Calculated properties

DFT-HSE06 predicts that ZnS (wurtzite), Ca content 8.33% of cation sites (stress-free, one quasi-random Zn44Ca4S48 cell) (remark: this method missed its lab check) has a calculated energy band gap (counting any defect levels) of 3.36 eV. transition-state theory on HSE06-D3(BJ)//r2SCAN+rVV10 gives the reaction N-H* + SiH3(NiPr2) → N-SiH3* + HNiPr2 (first ligand exchange) on NH₂/H-terminated GaN(10-10) (one NH₂ per surface Ga, one H per surface N) (0.99 nm² cell) (remark: r2SCAN+rVV10 missed its lab check on barriers; a higher saddle may lie on the way) a lg(k/s⁻¹) for passage over the barrier from the adsorbed state at 100 °C of 0.5, a lg(k/s⁻¹) for passage over the barrier from the adsorbed state at 200 °C of 2.8, a lg(k/s⁻¹) for passage over the barrier from the adsorbed state at 300 °C of 4.3 and a lg(k/s⁻¹) for passage over the barrier from the adsorbed state at 400 °C of 5.3. PBEsol on r2SCAN+rVV10 geometries gives a wurtzite Al₀.₆₇Sc₀.₃₃N(0001) capacitor with short-circuited Mo(110) electrodes (8 cation planes thick, ordered alloy with zigzag chains of the rarer cation, bcc Mo strained to fit the film, single domain, with In in place of all the outermost cations at its top interface, polarized away from the top interface) (remark: not checked against measurements; an interface reacted) a top-contact Schottky barrier for electrons minus that of the stoichiometric contact of 0.36 eV. rev-vdW-DF2 gives the band of the Si-Cl stretch of Cl bonded to Si (one mode per cell) at the reacting site after the step O-H* + SiMe3Cl → O-SiMe2Cl* + CH4 on α-cristobalite SiO₂(101) surface with 4.9 single silanol groups per nm² (1.6 nm² cell) (remark: not checked against measurements; the product may have lower forms; less sure, as it couples to atoms that were held) an absolute IR intensity A per cell (E-field perpendicular to the surface) of 0.1 km/mol. DFT-r2SCAN predicts that an O atom (bonded to 3 In and 1 Ga at 2.00 to 2.19 Å) in amorphous In-Ga-Zn oxide (In:Ga:Zn = 3:2:1) (defect-free, quenched sample 6) (remark: such values missed their lab check; a learned potential made the glass; the sign means little, as η is near 1) has a ¹⁷O quadrupole coupling constant (C_Q) of 3.24 MHz and a quadrupolar asymmetry of 0.91. DFT-r2SCAN gives a Zn atom (bonded to 4 O; 3.09 Å from the defect) at an O vacancy holding one H (charge +1; as H on metal; the missing O was bonded to 4 Zn; nearest metals Zn at 1.9 Å, Zn at 2.0 Å, Zn at 2.1 Å, Zn at 3.1 Å and Zn at 3.1 Å) in amorphous In-Zn oxide (In:Zn = 1:5) (remark: not checked against measurements; a learned potential made the glass; without the cell's charged background, about 0.2 eV higher per unit of positive charge; with the core hole its sign may differ) a Zn 1s XPS binding energy shift (initial-state approximation) referenced to the mean of all Zn sites in the defect-free film of -0.04 eV and an initial-state Zn 1s core-level binding energy shift relative to the same atom in the defect-free structure of -0.17 eV. RPBE//r2SCAN+rVV10 predicts that the reaction ZnEt2 → ZnEt* + Et* (dissociative adsorption) on clean monoclinic HfO₂(-111) (1.31 nm² cell) (remark: r2SCAN+rVV10 missed its lab check on barriers; a higher saddle may lie on the way; a lower path may exist) has a transition-state energy above the adsorbed reactants of 0.28 eV, a barrier height measured from the separated reactants of 0.81 eV, an Ea,rev of 0.20 eV and an overall activation energy (maximum energy increase from any state to any later state) of 0.81 eV. r2SCAN molecular dynamics gives a recoil event initiated on the boron sublattice of boron nitride (hexagonal BN structure, bonded to 3 N, 192-atom cell at 0 K, at r2SCAN+rVV10's lattice, kicked along [-0.54 -0.46 1 0.4], 43° from pointing at a bonded neighbour, on a line that passes 0.8 Å from the B atom 5.0 Å ahead) a maximum excursion d_max of the primary knock-on atom (PKA) following a recoil of 32.6 eV of 4.82 Å and a maximum excursion d_max of the primary knock-on atom (PKA) following a recoil of 35.7 eV of 5.76 Å. DFT-r2SCAN gives the silicon–oxygen complex (Si_C–Oᵢ) in 4H-silicon carbide (P6₃mc, #186) (on the quasi-cubic site of C, net spin 1 μB at charge +3 and 0 μB at charge +2) (remark: one charge is never the lowest (negative U); one charge would lose its carrier to a band; such energies were too low in their lab check) a vertical emission energy for radiative electron capture at charge state +3 of 2.25 eV and a vertical photoionization energy for hole emission from charge state +3 of 0.35 eV. PBEsol ΔSCF on r2SCAN+rVV10 geometries predicts that an F atom (bonded to Al of the surface; the higher in binding energy of 2 such) of reacted hexafluorobutadiene (split into 3 × F (on Al) and C4F3 (on Al and N)) on clean AlN(10-10) (coverage 1.08 per nm²) (remark: not checked against measurements; other products may be lower) has a F 1s CLS relative to the F atom bonded to C in gas-phase C₄F₆, d(F–C) 1.31 Å of -5.48 eV. harmonic transition-state theory on optB88-vdW//rev-vdW-DF2 predicts that the reaction Co(acac)2* → Co(CH3C(O)CHC(CH2)O)(acac)* + H* on Co/Si-terminated CoSi(100) precovered with 1.9 acac per nm² (1.56 nm² cell, acac: acetylacetonate) (remark: the same calculation in rev-vdW-DF2 missed its lab check on clean surfaces' barriers; any barrier to entering the layer is left out; may be too fast, as any rise to the separated fragments isn't counted) has a log10 of the reactive sticking coefficient at 300 °C, neglecting site blocking by the layer of -5.5. r2SCAN+rVV10 on r2SCAN geometries gives the recoil ejection of Br from the surface of initially bare Si(100), with buckled dimers (p(2×2)), then modified (added Br: 13.5 per nm²) (kick along the outward normal to the Br atom, which has 1 Br-Si bond to the surface and is outermost, 1.18 nm² cell at 0 K) (remark: the same calculation in r2SCAN missed its lab check on differences between elements' cohesive energies) a rigid dissociation energy for loss of neutral Br (no atoms relaxed) of 3.72 eV.